Calculated properties

Rb$_5$AuO$_2$Te (space group P4/mmm, tetragonal) | GW (G₀W₀@r2SCAN) | median photon energy of the optical transitions: 7.119 eV
Rb$_2$CdSnCl$_6$(10$\bar{1}$0) slab (space group R$\bar{3}$, rhombohedral), d$_{slab}$ = 4.4 Å | rVV10 | valence band maximum below the vacuum level: 6.53 eV
MoBiO$_4$ (space group Pnc2, orthorhombic), neutral Bi antisite on the Mo site, supercell of 24 atoms | r²SCAN | average DOS within approximately ±0.4 eV of the Fermi level: 0.169 states/eV per atom | spin polarization around the Fermi energy: 56.08 % | net spin magnetic moment per cell: 0.956 μB | largest atomic spin magnetic moment: 0.224 μB
Ba$_2$SrIn$_2$As$_4$ (space group C2/m, monoclinic) | r²SCAN | aggregate shear-wave velocity V$_S$: 1.982 km/s | Debye temperature (elastic): 210.5 K
FeCoAl (space group P3m1, trigonal), neutral Fe antisite on the Co site (14-fold site), supercell of 36 atoms | r²SCAN | average DOS within approximately ±0.4 eV of the Fermi level: 0.646 states/eV per atom | spin polarization around the Fermi energy: -39.95 % | net spin magnetic moment per cell: 40.69 μB | largest atomic spin magnetic moment: 2.835 μB
Ba$_3$Mg$_3$In$_2$Ge (space group P$\bar{6}$2m, hexagonal) | r²SCAN | volume per atom: 33.0 Å³ per atom
PbGe$_2$Se$_3$ (space group Cmcm, orthorhombic) | HSE12s | average DOS within approximately ±0.4 eV of the Fermi level: 0.061 states/eV per atom
Li$_2$WF$_6$ (space group P$\bar{3}$1m, trigonal) | r²SCAN (remark: doubtful: the average over energy may be far from the value at the Fermi level itself, and can even change the other way) | average DOS within approximately ±0.4 eV of the Fermi level: 0.896 states/eV per atom
YMoN$_3$ (space group P2$_1$/m, monoclinic) | HSE | cell length a: 5.540 Å | length of lattice vector b: 3.653 Å | c lattice constant: 7.982 Å | mass per unit volume: 4.956 g/cm3 | mean distance to the closest neighbouring atom: 1.930 Å | β (conventional cell): 109.8 degrees
Sc$_2$As$_2$STe$_5$, nanosheet | optB88-vdW | theoretical band gap E$_g$: 0.40 eV
ScZr$_2$Bi (space group Cmcm, orthorhombic) | r²SCAN | formation energy: -0.47 eV/atom
Sc$_2$HfIn (space group P4/mmm, tetragonal), Lu substitutional on Sc, 1 of 16 replaced | GAM | average DOS within approximately ±0.4 eV of the Fermi level: 0.975 states/eV per atom
TaNb$_4$VN$_6$ (space group R3, rhombohedral), neutral Nb-site vacancy (site 2 of 2), supercell of 48 atoms | GGA-PBEsol | average DOS within approximately ±0.4 eV of the Fermi level: 0.303 states/eV per atom
PtAu$_4$Ag (space group Cmc2$_1$, orthorhombic), neutral Ag-site vacancy, 36 atoms per supercell, pure elements as reference | PET-OMAD-S (machine-learned potential) | energy of formation: 0.94 eV
La$_3$NPSb(010) slab (space group P2$_1$/m, monoclinic), d$_{slab}$ = 12.9 Å | GGA-PBEsol | conduction band minimum below the vacuum level: 2.68 eV
Hf2AgCu (space group P4mm), neutral Hf vacancy (next to 4 Ag, 2 Cu and 8 Hf), 32-atom cell | GGA-PBEsol | average DOS within approximately ±0.4 eV of the Fermi level: 0.593 states/eV per atom